First-principles data

Sc3Cu2Hg4 in P-6 was studied in r²SCAN, where its theoretical band gap Eg equals 0.00 eV.
Within QSGW with the vertex, LiB in Fd3̄m is found to have a fundamental gap from vertex-corrected quasiparticle self-consistent GW of 2.43 eV and a minimum direct band gap from QSGW with vertex corrections of 2.43 eV.